Simulation summary

Within r2SCAN+rVV10, the reaction C3H9OSi* + H2 → C3H10OSi + H* at a full inhibitor layer of (dimethylamino)trimethylsilane (bound by SiMe3(NMe2) + H* → SiC3H9* + C2H7N; 2.7 per nm²) on non-crystalline Al₂O₃ with 7.2 surface OH groups per square nanometer (lateral cell area: 1.11 nm²) (remark: one patch of a glass that a learned potential made; the slab has a lower form) is found to have a q_Bader of the reacting Al atom at the transition state of 2.57 e and a q_Bader of the reacting O atom at the transition state of -1.55 e.